Calculated properties

Compound, Case, Functional, Remark, Result
the reaction AlH2(Cp)* → AlH(Cp)* + H* on Al-terminated θ-CuAl2(001), -, rev-vdW-DF2, this method missed its lab check; the saddle is mainly another motion than the bond's breaking, activation energy (Ea) relative to the adsorbed reactant state 0.62 eV; transition-state energy relative to the gas-phase reactant -1.13 eV
RuO(CH2CHCHCH2)* → Ru(CH2CHCHCH2)* + O* on Ru(0001), -, RPBE//rev-vdW-DF2, -, activation energy (Ea) relative to the adsorbed reactant state 0.25 eV
CH3CH(CH2)CH3 ligand dissociation on Al/Ir-terminated IrAl(110) (Al(CH3CH(CH2)CH3)F* → AlF* + CH3CH(CH2)CH3*), -, optB88-vdW//rev-vdW-DF2, the same calculation in rev-vdW-DF2 missed its lab check, activation energy (Ea) relative to the adsorbed reactant state 0.80 eV
formation of MoCl3* and O* from MoOCl3* on the Mo/N-terminated β-Mo2N(001) slab, -, RPBE//rev-vdW-DF2, it probably has a faster way to split, activation energy (Ea) relative to the adsorbed reactant state 1.61 eV; transition-state energy relative to the gas-phase reactant -2.07 eV
Al(N(CH3)2)2(acac)* → Al(N(CH3)2)(acac)* + N(CH3)2* on the Al/Co-terminated CoAl(110) surface, acac: acetylacetonate, optB88-vdW//rev-vdW-DF2, the same calculation in rev-vdW-DF2 missed its lab check; the program warned about an electronic state, activation energy (Ea) relative to the adsorbed reactant state 1.01 eV; transition-state energy relative to the gas-phase reactant -1.57 eV
Al(CH3)2I* → Al(CH3)2* + I* on Mo(111), -, RPBE//rev-vdW-DF2, -, activation energy (Ea) relative to the adsorbed reactant state 0.06 eV; transition-state energy relative to the gas-phase reactant -2.24 eV
the reaction SiHCl* → SiH* + Cl* on Si-terminated NiSi2(111), -, optB88-vdW//rev-vdW-DF2, the same calculation in rev-vdW-DF2 missed its lab check, activation energy (Ea) relative to the adsorbed reactant state 0.31 eV
the reaction CCHCHCCCHC* → CHCHCCCHC* + C* on Ir(211), -, RPBE//rev-vdW-DF2, -, activation energy (Ea) relative to the adsorbed reactant state 1.30 eV